compound & symmetry & system & method & remark & result \\
\hline
cubic CuNiScMg & #216 & neutral v$_{\mathrm{Cu}}$, supercell of 32 atoms & PBEsol & - & electronic density of states near the Fermi level (within about 0.4 eV) 0.677 states/eV per atom \\
tetragonal NiFeCaSi$_2$ & #119 & Mo$_{\mathrm{Fe}}$, substituted fraction x = 1/5 & mBEEF & doubtful: it includes the strain energy of another functional's geometry & ΔE$_{sub}$ 0.50 eV \\
orthorhombic Ga$_4$Ru$_3$FeIn$_4$ & #44 & - & PBEsol & doubtful: the cell and its end members may not have kept one structure & ΔH$_{mix}$ relative to InRuGa (Cmcm) and InFeGa (Cmcm) 15.96 meV/atom \\
cubic ordered CdSe$_{0.25}$S$_{0.75}$ & #215 & - & Stillinger-Weber (force field) & - & V/N 25.5 Å3/atom \\